Computed values

With r²SCAN, we obtain for Sc3GaO4 in P-3m1, #164 a calculated VBM–CBM gap of 0.00 eV.